Calculated properties

Formula, System, Method, Remark, Gallium-71 quadrupolar coupling C_Q [MHz]
amorphous InGaZnO4 of low density (5.53 g/cm³), "Ga atom (bonded to 4 O at 1.82 to 1.85 Å), defect-free, quenched sample 3", r2SCAN with semicore states, such values missed their lab check; a learned potential made the glass, 12.4